Ti2Rh5Ir in Amm2 / r2SCAN / bulk resistivity times mean free path along the axis where the product is largest 10.0 ×10⁻¹⁶ Ω m²
VCoNi2 in P4/mmm / r2SCAN / bulk resistivity times mean free path along the axis where the product is largest 14.4 ×10⁻¹⁶ Ω m² / transport spin polarization P$_{t}$ 48 %
Ba$_{2}$Mg$_{3}$Ga$_{2}$ in #12 / r2SCAN / bulk resistivity times mean free path along the axis where the product is largest 44.7 ×10⁻¹⁶ Ω m²
Pd$_{6}$Au$_{2}$Ga in #136 / r2SCAN / bulk resistivity times mean free path along the axis where the product is largest 19.9 ×10⁻¹⁶ Ω m²
GdYB8 in Cmmm / r2SCAN / bulk resistivity times mean free path along the axis where the product is largest 47.9 ×10⁻¹⁶ Ω m²
ScAuGe in #186 / r2SCAN / bulk resistivity times mean free path along the axis where the product is largest 161 ×10⁻¹⁶ Ω m²
Y5Ir4Cu in P4/mmm / r2SCAN / bulk resistivity times mean free path along the axis where the product is largest 25.2 ×10⁻¹⁶ Ω m²
La$_{3}$Ag$_{4}$Si$_{4}$ in #71 / r2SCAN / bulk resistivity times mean free path along the axis where the product is largest 41.5 ×10⁻¹⁶ Ω m²
K$_{2}$YHfS$_{4}$ in #10 / r2SCAN / bulk resistivity times mean free path along the axis where the product is largest 115 ×10⁻¹⁶ Ω m²
tetragonal RuNiMgP₂ in I4̄m2 / r2SCAN / bulk resistivity times mean free path along the axis where the product is largest 31.6 ×10⁻¹⁶ Ω m²
Rh$_{2}$AgB in #164 / r2SCAN / bulk resistivity times mean free path along the axis where the product is largest 10.5 ×10⁻¹⁶ Ω m²
Ca$_{2}$PdGa$_{3}$Al$_{4}$ in #115 / r2SCAN / bulk resistivity times mean free path along the axis where the product is largest 41.1 ×10⁻¹⁶ Ω m²
MgAu$_{5}$ in #189 / r2SCAN / bulk resistivity times mean free path along the axis where the product is largest 11.4 ×10⁻¹⁶ Ω m²
IrPtZn6 in Fmmm / r2SCAN / bulk resistivity times mean free path along the axis where the product is largest 15.5 ×10⁻¹⁶ Ω m²
GdCrB$_{4}$ in #55 / r2SCAN / bulk resistivity times mean free path along the axis where the product is largest 209 ×10⁻¹⁶ Ω m²
Co3RhGa4 in Pmmm / r2SCAN / bulk resistivity times mean free path along the axis where the product is largest 20.8 ×10⁻¹⁶ Ω m²
Sc$_{3}$CuAg$_{2}$ in #123 / r2SCAN / bulk resistivity times mean free path along the axis where the product is largest 11.5 ×10⁻¹⁶ Ω m²
Ce$_{2}$Ru$_{2}$Sn in #65 / r2SCAN / bulk resistivity times mean free path along the axis where the product is largest 35.9 ×10⁻¹⁶ Ω m²
SrMgPdZn$_{2}$ in #44 / r2SCAN / bulk resistivity times mean free path along the axis where the product is largest 17.7 ×10⁻¹⁶ Ω m²
Mg$_{2}$Ag$_{4}$Zn in #65 / r2SCAN / bulk resistivity times mean free path along the axis where the product is largest 14.5 ×10⁻¹⁶ Ω m²
YPt2Al3 in C2/m / r2SCAN / bulk resistivity times mean free path along the axis where the product is largest 26.1 ×10⁻¹⁶ Ω m²
La$_{2}$In$_{3}$Sn$_{3}$ in #47 / r2SCAN / bulk resistivity times mean free path along the axis where the product is largest 16.2 ×10⁻¹⁶ Ω m²
Zr$_{2}$GeSi in #11 / r2SCAN / bulk resistivity times mean free path along the axis where the product is largest 41.5 ×10⁻¹⁶ Ω m²
BaSrPd$_{2}$ in #26 / r2SCAN / bulk resistivity times mean free path along the axis where the product is largest 188 ×10⁻¹⁶ Ω m²
Zr$_{2}$CuAuGa$_{2}$ in #156 / r2SCAN / bulk resistivity times mean free path along the axis where the product is largest 45.5 ×10⁻¹⁶ Ω m²
HfNb$_{2}$Te$_{4}$Se$_{2}$ in #156 / r2SCAN+rVV10 / bulk resistivity times mean free path along the axis where the product is largest 478 ×10⁻¹⁶ Ω m² / transport spin polarization P$_{t}$ -11 %
Ba$_{2}$Ag$_{4}$Sn$_{5}$ in #71 / r2SCAN / bulk resistivity times mean free path along the axis where the product is largest 30.0 ×10⁻¹⁶ Ω m²
Ba$_{6}$Ga$_{2}$O in #14 / r2SCAN / bulk resistivity times mean free path along the axis where the product is largest 51.1 ×10⁻¹⁶ Ω m² / transport spin polarization P$_{t}$ -8 %
Mn$_{2}$Pd$_{8}$Te in #12 / r2SCAN / bulk resistivity times mean free path along the axis where the product is largest 23.1 ×10⁻¹⁶ Ω m²
ThTiAsO in #129 / r2SCAN / bulk resistivity times mean free path along the axis where the product is largest 250 ×10⁻¹⁶ Ω m²
La$_{2}$Pt$_{4}$Al$_{5}$ in #69 / r2SCAN / bulk resistivity times mean free path along the axis where the product is largest 31.3 ×10⁻¹⁶ Ω m²
Y$_{2}$Ti$_{3}$Si$_{4}$ in #14 / r2SCAN / bulk resistivity times mean free path along the axis where the product is largest 30.2 ×10⁻¹⁶ Ω m² / transport spin polarization P$_{t}$ 27 %